Q: What does PBEsol+DMFT at 600 K, paramagnetic give for La$_{3}$V$_{2}$N$_{6}$ in I4/mmm?
A: The DMFT mass enhancement 1/Z is 1.14, the DMFT Sommerfeld coefficient C$_{el}$/T per formula unit is 6.5 mJ/(mol K²), the DMFT instantaneous local magnetic moment is 1.59 Bohr magnetons, the long-time local moment from DMFT is 0.09 Bohr magnetons and the DMFT spectral gap in the paramagnetic state is 0.0 eV.

Q: What does r2SCAN+rVV10 give for AgCuZnGeTe$_{4}$ in I$\bar{4}$?
A: The volume per atom is 28.4 Å³/atom.

Task: estimate the r²SCAN result for Ni$_{4}$AlGe$_{3}$ in Cm.
Answer: formation enthalpy -0.32 eV atom⁻¹

Q: What does r²SCAN give for half-Heusler LiMgAs?
A: The magnetization M is 0.00 Bohr magnetons per atom.